Computed values

We ran r2SCAN+DMFT on the frontier bands at 600 K, paramagnetic on Li2RhO3 (C2/m) (bands: r2scan, kelvin: 600) and found that its paramagnet's lasting local moment along one axis by DMFT on the frontier bands is 1 μB.

When MoO4Sr2 (Cmce) (u: 3.5, j: 0.35, bands: r2scan, kelvin: 600) is calculated with r2SCAN+DMFT on the frontier bands at 600 K with U = 3.5 eV and J = 0.35 eV, paramagnetic, the paramagnet's lasting local moment along one axis by DMFT on the frontier bands is 1.9 μB.